Al3 Bi2 In1 Sb2 [Fmm2]
functional: SCAN0
calculated VBM–CBM gap: 1.30 eV

Ga1 H1 Te1 [P-1]
functional: HSE06
calculated VBM–CBM gap: 1.63 eV